Simulation summary

formula  symmetry  system  theory  remark  lowest optical-branch frequency at the BZ center (negative for an imaginary mode) [1/cm]
orthorhombic K1 La1 O6 Ru2  Amm2, orthorhombic  biaxially strained by +1.5% in the (001) plane  GGA-PBEsol  -  105.5
cubic O7 P2 Pb2  Fd-3m, cubic  -  SevenNet-0 (machine-learned potential)  -  -456.4
tetragonal HfZrO4 (HZO)  P-4m2, tetragonal  -  MACE-MPA-0 (machine-learned potential)  -  38.73
cubic As1 Au1 Si1  F-43m, cubic  -  GGA-PBEsol  -  143.3
delafossite CuInO2  R-3m  -  GGA-PBEsol  -  123.5
trigonal Al1 N1 P1 Sb1  P3m1, trigonal  lattice fixed to that of GaAlNP  PET-OMAD-S (machine-learned potential)  -  50.01
tetragonal Ge2 O6 Ti1 Zr1  P4/mmm, tetragonal  -  SevenNet-0 (machine-learned potential)  -  -302.8
tetragonal Cl3 Cs2 Ge2 I3  P-4m2, tetragonal  -  PET-OMAD-S (machine-learned potential)  -  -169.8
trigonal Al3 Co1 Cu1  P3m1, trigonal  -  EAM (force field)  -  106.7
rock-salt TiC  Fm-3m  +2% uniaxial strain along [001]  GGA-PBEsol  -  491.2
Lu  P63/mmc  -  CHGNet 0.3.0 (machine-learned potential)  -  42.10
zincblende gallium arsenide  -  -3% equibiaxial strain in (001), other strain components zero  bond-order (force field)  -  326.0
monoclinic Ge1 Pb2 Si1  C2/m, monoclinic  -  GGA-PBE  -  13.03
rhombohedral AlH3 (aluminum hydride)  R-3c, rhombohedral  -1% strain applied along the [0001] axis  PET-OMAD-S (machine-learned potential)  -  282.1
hexagonal S1 Se1 W1  P-6m2, hexagonal  biaxially strained by -0.8% in the (0001) plane  PBE+D3(BJ)  -  19.96
cubic Al4 N1 P3  P-43m, cubic  -  GFN1-xTB (tight binding)  -  122.0
marcasite-type ruthenium diarsenide  -  biaxially strained by +1% in the (001) plane  SevenNet-l3i5+D3(BJ) (machine-learned potential)  -  84.17
Au3Cu  Pm-3m  +1.5% biaxial strain in the (001) plane  GGA-PBE  -  71.26
MoRu2Co3  P3m1  -  MACE-MPA-0 (machine-learned potential)  -  68.88
rhombohedral lanthanum gallate  -  biaxially strained by +1.5% in the (0001) plane  GGA-PBE  -  40.82
tetragonal I1 Sc1 Se2 Sn1  I-4m2, tetragonal  +2% strain applied along the [001] axis  GGA-PBE  -  16.12
hexagonal Cs1 Hg1 Sb1  P63/mmc, hexagonal  -  PBE+D3(BJ)  -  22.41
Heusler VMn2Al  -  -  r²SCAN  doubtful  191.8
tetragonal Pt6 Si1 Zn1  P4/mmm, tetragonal  -  MACE-MPA-0 (machine-learned potential)  -  -68.46
tetragonal Ag1 Na1 Se1  P4/nmm, tetragonal  -  GGA-PBEsol  -  38.22
tetragonal Al1 Ca2 O6 Ta1  P4/mmm, tetragonal  -  SevenNet-0 (machine-learned potential)  -  -46.14
trigonal Bi3 S1 Te2  P-3m1, trigonal  -  PBE+D3(BJ)  -  18.69
B2 PdAl  Pm-3m  +1% biaxial strain in the (110) plane, other dimensions held  GGA-PBE  -  204.9
tetragonal IrO2 (iridium oxide)  P42/mnm, tetragonal  -  GGA-PBE  -  174.9
tetragonal Au2 Na2 Se1 Te1  P4mm, tetragonal  -  DFT-LDA  -  -66.83
SnS2  Pa-3  -  GGA-PBE  -  -43.03
monoclinic Al1 B2 Ga3 N6  Cm, monoclinic  -  PET-OMAD-S (machine-learned potential)  -  82.14